Calculated properties

the gas-phase dissociative ionization e⁻ + Zr(NMe2)2(OH) → Zr(NMe2)(OH) + NMe2⁺ (rearranged) + 2 e⁻ by r2SCAN-D4//ωB97X-D3(BJ) (remark: not checked against measurements; a ground state's spin is unsure) → thermochemical onset at 0 K 9.83 eV
the gas-phase dissociative ionization e⁻ + RuH(hfac)(CO)2 → RuH(CO)2 + hfac⁺ (rearranged) + 2 e⁻, hfac: hexafluoroacetylacetonato by B2GP-PLYP-D3(BJ)//ωB97X-D3(BJ) (remark: not checked against measurements) → thermochemical onset at 0 K 15.12 eV